DFT-LDA gives WCo8 [I4/mmm] (remark: doubtful: it includes the strain energy of another functional's geometry) an E_f of 0.05 eV/atom.

DFT (PBEsol) gives an YSc2CuAl3Ge2(010) slab [Amm2] (11.8 Å thick film) a mean density of states in a window of roughly ±0.2 eV centred on EF of 0.496 states/eV per atom.

DFT-LDA gives a neutral Rh monovacancy (site 1 of 3) in Ir2Rh3 [P-1] (30-atom simulation cell) a mean density of states in a window of roughly ±0.4 eV centred on EF of 1.188 states/eV per atom.

optB88-vdW gives an isolated sheet of HfZrS2Se2 [C2/m] (3 monolayers) a valence band maximum below the vacuum level of 6.17 eV.

r²SCAN+D3(BJ) gives a neutral Ga monovacancy in AuGaSe2 [P4_2/m] (32-atom simulation cell) a total spin magnetic moment of the cell of 1 μ_B and a largest local magnetic moment (spin contribution) of 0.204 μ_B.

DFT (PBEsol) predicts that MoW2FeS4 [P-1] has an E_f of -0.52 eV/atom.

HSE06 hybrid DFT predicts that the (11-20) surface of Ca5Mg [P-6m2] (5.7 Å film) has a calculated band gap of 0.00 eV.

r²SCAN+rVV10 predicts that GeSbTe3 [P2_1/m] has an a-axis length of 7.073 Å, a b-axis lattice constant of 4.116 Å, a lattice parameter c of 10.43 Å, a theoretical density of 6.315 g/cm3, an average distance from each atom to its closest neighbor of 2.878 Å and an interaxial angle β in the conventional cell of 90.97 °.

HISS predicts that a Ni substitutional on Zn (next to 4 Au and 4 Rh) in Rh3AuZn4 [Pmmm] (1/16 substitution) has a mean density of states in a window of roughly ±0.4 eV centred on EF of 0.253 states/eV per atom.

HSE06 hybrid DFT predicts that PdPbF6 [R-3] has a calculated widest band gap in the vicinity of the Fermi level of 3.547 eV and a calculated E_gap (HOMO-LUMO) of 3.547 eV.

HSE06 hybrid DFT gives Cu5Si (pentacopper silicide) [P-62m] (remark: doubtful: it includes the strain energy of another functional's geometry) an E_f of -0.04 eV/atom.

DFT (PBEsol) gives RuRhCoAl [P3m1] an E_f of -0.17 eV/atom.

DFT (PBEsol) predicts that a CrPdAs(10-10) slab [P-62m] (5.6 Å thick film) has an E_vac − EF of 4.56 eV.

DFT (PBEsol) predicts that Au4CdSb3 [Cmmm] has a mean density of states in a window of roughly ±0.4 eV centred on EF of 0.456 states/eV per atom.

DFT (PBEsol) gives a neutral Ga antisite on the C site (site 1 of 2) in Hf8Ga2C3N3 [P-3m1] (48-atom simulation cell) a mean density of states in a window of roughly ±0.4 eV centred on EF of 0.296 states/eV per atom.

r2SCAN meta-GGA predicts that a neutral Ge monovacancy in Ba4SiGe [R-3m] (24-atom simulation cell) has a total spin magnetic moment of the cell of 2 μ_B and a largest local magnetic moment (spin contribution) of 0.040 μ_B.

HSEsol+SOC gives a WPt3(001) slab [Pmmn] (9.7 Å thick film) a mean density of states in a window of roughly ±0.2 eV centred on EF of 0.448 states/eV per atom.

DFT (PBEsol) predicts that a neutral Fe antisite on the Ru site (site 3 of 3) in Sc6Ru5Fe [Immm] (24-atom simulation cell) has a mean outward NN displacement Δr around the defect of 0.019 Å and a max. displacement of host atoms of 0.043 Å.

HSE06 hybrid DFT predicts that the (100) surface of HfZrCoSi2 [I-4m2] (7.6 Å film) has a magnetic moment of 0.51 μ_B/atom.

r2SCAN meta-GGA gives a neutral Ir antisite on the Na site in NaCaIrH6 [F-43m] (72-atom simulation cell) a calculated widest band gap in the vicinity of the Fermi level of 1.361 eV and a calculated E_gap (HOMO-LUMO) of 1.361 eV.

DFT (PBEsol) gives a neutral H interstitial in TaAu4 [C2/m] (30-atom cell, Au-rich) an energy of formation of 0.80 eV.

HISS predicts that an InGa4AsSb4(010) slab [Cm] (8.6 Å thick film) has a valence band maximum below the vacuum level of 5.19 eV.

r²SCAN+SOC gives a Sc2AuGa3(11-20) slab [P3m1] (8.6 Å thick film) (remark: doubtful: it includes the strain energy of another functional's geometry) a surface energy per unit area of 1.49 J/m2.

r²SCAN+D3(BJ)-ATM predicts that neutral interstitial F in CsHgAlF6 [P312] (27-atom simulation cell) has a total spin magnetic moment of the cell of 1 μ_B and a largest local magnetic moment (spin contribution) of 0.382 μ_B.

HSE06 hybrid DFT predicts that Ba2Sb3AsP2 [P1] has an average distance from Sb to its 2 nearest neighbors of 2.646 Å.

DFT (PBEsol) gives the (100) surface of K5AuCl4 [C2/m] (12.9 Å film) an electron affinity of 1.00 eV.

HSE06 hybrid DFT gives an In2AlPAs2(100) slab [I-4m2] (4.2 Å thick film) an electron affinity of 3.35 eV.

PET-OMat-S (machine-learned potential) predicts that a NiCuIn4(101) slab [P4/mmm] (14.3 Å thick film) has a surface energy per unit area of 0.67 J/m2.

DFT (PBEsol) gives IrNiSi [F-43m] an atomic volume of 13.3 Å³/atom.

HSE12+SOC gives an InAlPSb(010) slab [P2_1/m] (9.9 Å thick film) an E_vac − EF of 4.46 eV.

r2SCAN meta-GGA predicts that a Pb substitutional on Y in rock-salt yttrium mononitride (1/16 substitution) has a ΔE_sub of 6.10 eV.

r2SCAN meta-GGA predicts that a Sb substitutional on Sn in MgTl2SnTe4 [I-42m] (1/4 substitution) has a total spin magnetic moment of the cell of 1 μ_B and a largest local magnetic moment (spin contribution) of 0.131 μ_B.